{"formula": "trigonal Ga3AlP4", "sg": "P3m1", "xc": "N12-SX", "calculated width of the largest electronic gap close to EF [eV]": 2.290, "calculated HOMO-LUMO gap [eV]": 2.290}
{"formula": "monoclinic HfZr3Ta2N6", "sg": "Cm", "xc": "optPBE-vdW", "electronic DOS in a window of about ±0.4 eV centered on the Fermi energy [states/eV per atom]": 0.347}
{"formula": "tetragonal La4Ag3Cu", "sg": "P4/mmm", "case": "(110) surface, 13.1 Å thick film", "xc": "DFT-HSE06", "vacuum work function [eV]": 2.85}
{"formula": "tetragonal CaSc2Pd2", "sg": "P4/mbm", "case": "neutral hydrogen interstitial (H_i), 30-atom simulation cell, with respect to the elemental phases", "xc": "DFT-PBEsol", "formation energy E_f [eV]": -0.65}
{"formula": "NbCr2Se6", "case": "neutral selenium vacancy (V_Se) (next to 2 Cr and 1 Nb) in a sheet, 27-atom host supercell", "xc": "DFT-r2SCAN", "remark": "doubtful: the result may have an error that comes from the set-up or the analysis", "vacuum work function [eV]": 5.28}
{"formula": "monoclinic Ba2SrReO6", "sg": "C2/m", "case": "(010) surface, 11.9 Å thick film", "xc": "DFT-r2SCAN", "average nearest-neighbour interatomic distance [Å]": 2.113, "slab thickness d between the centres of the outermost atoms [Å]": 11.18, "shortest nearest-neighbor distance [Å]": 1.793}
{"formula": "Si2CGe", "sg": "Fmm2", "case": "(110) surface, 9.7 Å film", "xc": "DFT-r2SCAN", "calculated lowest direct bandgap [eV]": 0.546}
{"formula": "monoclinic Ta4Nb3VC8", "sg": "P2/m", "case": "neutral carbon self-interstitial (C_i), 32-atom host supercell", "xc": "r2SCAN+SOC", "electronic DOS in a window of about ±0.4 eV centered on the Fermi energy [states/eV per atom]": 0.342}
{"formula": "tetragonal Zn6S2Se3Te", "sg": "P-4m2", "case": "neutral selenium vacancy (V_Se) (site 2 of 2), 24-atom simulation cell, with respect to the elemental phases", "xc": "DFT-HSE06", "formation energy E_f [eV]": 3.70}
{"formula": "rhombohedral FePbO3", "sg": "R-3", "xc": "DFT-r2SCAN", "remark": "doubtful: it includes the strain energy of another functional's geometry", "heat of formation [eV/atom]": -1.32}
{"formula": "tetragonal Si2C", "sg": "I4_1/amd", "xc": "r2SCAN-L", "calculated band-gap energy [eV]": 0.00}
{"formula": "trigonal Hf4TaSe5Te5", "sg": "P3m1", "case": "neutral tellurium vacancy (V_Te) (site 3 of 5), 45-atom host supercell", "xc": "r2SCAN+D3(BJ)", "average outward movement of the atoms coordinating the defect site [Å]": 0.279}
{"formula": "monoclinic NaBiHf2O6", "sg": "C2/m", "case": "hafnium-site lutetium (Lu_Hf), 1 out of 6", "xc": "r2SCAN+D3(BJ)", "remark": "doubtful: it includes the strain energy of another functional's geometry", "substitution energy E_sub [eV]": 1.69}
{"formula": "monoclinic GaAl4As2Sb3", "sg": "Cm", "case": "(010) surface, 6.3 Å thick film", "xc": "DFT-r2SCAN", "electron affinity [eV]": 4.83}
{"formula": "Ti4CoCu3", "sg": "I4mm", "xc": "DFT-r2SCAN", "electronic DOS in a window of about ±0.2 eV centered on the Fermi energy [states/eV per atom]": 0.787}
{"formula": "Ge4SeTeS2", "sg": "Pm", "xc": "HLE16", "refractive index n (λ = 193 nm)": 1.197, "extinction coefficient at 193 nm": 1.935}